[MS-PBEl] Ba3CaRu4O12 (Amm2, No. 38) (remark: doubtful): magnetic moment = 0.39 μB per atom
[r2SCAN+SOC] Be2Zn3Se5 (R3m, No. 160) (remark: doubtful: it includes the strain energy of another functional's geometry): formation energy = -0.84 eV per atom
[r2SCAN] Ti3Al(100) surface (Pmmn, No. 59), 9.2 Å slab: surface energy = 2.07 J/m²
[BEEF-vdW] Fe4Pt3CuNi (Cm, No. 8): magnetic moment = 1.43 μB per atom
[r2SCAN] Na2LiScCl6 (R3), neutral Sc vacancy, 40-atom cell: net spin moment of the cell = 3 μB, largest spin moment on one atom = 0.483 μB
[HSEsol] CsRbTlSb (Imm2, No. 44): calculated smallest direct gap = 0.976 eV
[DD-RSH-CAM] beta-Ge3N4 (P63/m, No. 176), substitutional Ag impurity at the Ge site, doped with 5.56% silver: calculated gap between filled and empty levels = 1.722 eV, net spin moment of the cell = 3 μB, largest spin moment on one atom = 0.688 μB
[r2SCAN] TaVW4(110) surface (P4/mmm, No. 123), 6.7 Å slab: density of states within about 0.2 eV of the Fermi level = 0.885 states/eV per atom